DFT results

When Ni4BP (P4/mmm) is calculated with SCAN, the density of electronic states g(E) within roughly 0.2 eV on either side of the Fermi level is 0.466 states/eV per atom.
When MoAu3Zn2 (#123) (in the MoRh3Zn2 lattice) is calculated with DFT-PBEsol, the density of electronic states g(E) within roughly 0.2 eV on either side of the Fermi level is 0.401 states/eV per atom, the Drude plasma energy ħω_p averaged over directions is 6.704 eV, the bare in-plane plasma frequency ω_p,ab is 7.386 eV, the unscreened plasma frequency along c is 5.073 eV, the directionally averaged resistivity–mean free path product is 8.831 10⁻¹⁶ Ω m² and the ρ_0λ within the basal plane is 7.467 10⁻¹⁶ Ω m².
We ran DFT-HSE06 on Pd2In (#227) and found that its density of electronic states g(E) within roughly 0.2 eV on either side of the Fermi level is 0.497 states/eV per atom.
We ran DFT-r2SCAN on Co3Si (Pm-3m) (-0.75% biaxial strain in the (111) plane) and found that its density of electronic states g(E) within roughly 0.2 eV on either side of the Fermi level is 0.851 states/eV per atom, its average v_F is 3.291 10⁵ m/s, its spin polarization near the Fermi level is -44.82 %, its highest spin moment of any atom is 1.546 μ_B, its strain energy is 1.733 meV/atom and its avg. in-plane stress (+ = tension) is -2.840 GPa.